{"formula": "CdMgS2", "sg": "Pna2_1", "xc": "r²SCAN", "highest polar LO phonon frequency [cm⁻¹]": 397}
{"formula": "V2CaBaO7", "sg": "Pnma", "xc": "r²SCAN", "highest polar LO phonon frequency [cm⁻¹]": 1001}
{"formula": "YSbO4", "sg": "P-1", "xc": "r²SCAN", "highest polar LO phonon frequency [cm⁻¹]": 800}
{"formula": "SnBiBS4", "sg": "P2_1", "xc": "r2SCAN and r2SCAN+rVV10", "highest polar LO phonon frequency [cm⁻¹]": 900}
{"formula": "CaAg2V4O12", "sg": "P4/nbm", "xc": "r²SCAN", "highest polar LO phonon frequency [cm⁻¹]": 963}
{"formula": "Al2SbP", "sg": "P-4m2", "xc": "r2SCAN and r2SCAN+rVV10", "highest polar LO phonon frequency [cm⁻¹]": 426}
{"formula": "6H-MgRbH3", "xc": "r²SCAN", "highest polar LO phonon frequency [cm⁻¹]": 1256}
{"formula": "CsBO2", "sg": "R-3c", "xc": "r²SCAN", "highest polar LO phonon frequency [cm⁻¹]": 1475}
{"formula": "β-AlAgO2", "xc": "r²SCAN", "highest polar LO phonon frequency [cm⁻¹]": 911}
{"formula": "Ti4Fe2Ba2O13", "sg": "C2/m", "xc": "r2SCAN+U and HSE06", "highest polar LO phonon frequency [cm⁻¹]": 886}
{"formula": "FeSn(PO4)2", "sg": "P21/m", "xc": "r2SCAN+U and HSE06", "highest polar LO phonon frequency [cm⁻¹]": 1277}
{"formula": "IrCrF6", "sg": "R-3", "xc": "r2SCAN+U and HSE06", "highest polar LO phonon frequency [cm⁻¹]": 674}
{"formula": "SrYCuTe2Se", "sg": "Cmcm", "xc": "r2SCAN and r2SCAN+rVV10", "highest polar LO phonon frequency [cm⁻¹]": 214}
{"formula": "FeBa3SbO7", "sg": "I4mm", "xc": "r2SCAN+U and HSE06", "highest polar LO phonon frequency [cm⁻¹]": 716}
{"formula": "PdMnO4", "sg": "C2/m", "xc": "r2SCAN+U+rVV10 and HSE06", "highest polar LO phonon frequency [cm⁻¹]": 686}
{"formula": "Sn2CdMgP4", "sg": "I-4", "xc": "r2SCAN and r2SCAN+rVV10", "highest polar LO phonon frequency [cm⁻¹]": 377}
{"formula": "PdCaSeO6", "sg": "P312", "xc": "r²SCAN", "highest polar LO phonon frequency [cm⁻¹]": 710}
{"formula": "SnAg2BaF8", "sg": "P2/m", "xc": "r²SCAN", "highest polar LO phonon frequency [cm⁻¹]": 580}
{"formula": "Ba2Te3O8", "sg": "C2/c", "xc": "r2SCAN and r2SCAN+rVV10", "highest polar LO phonon frequency [cm⁻¹]": 783}
{"formula": "GeSbTe", "sg": "Pnna", "xc": "r2SCAN and r2SCAN+rVV10", "highest polar LO phonon frequency [cm⁻¹]": 263}
{"formula": "BaI2", "sg": "P-62m", "xc": "r2SCAN and r2SCAN+rVV10", "highest polar LO phonon frequency [cm⁻¹]": 130}
{"formula": "Cu2AgPS4", "sg": "Pmn2_1", "xc": "r²SCAN", "highest polar LO phonon frequency [cm⁻¹]": 514}
{"formula": "BaAu2GeSe2S2", "sg": "C2", "xc": "r2SCAN and r2SCAN+rVV10", "highest polar LO phonon frequency [cm⁻¹]": 379}
{"formula": "BaSi2O2N2", "sg": "Pbcn", "xc": "r²SCAN", "remark": "has imaginary modes", "highest polar LO phonon frequency [cm⁻¹]": 1087}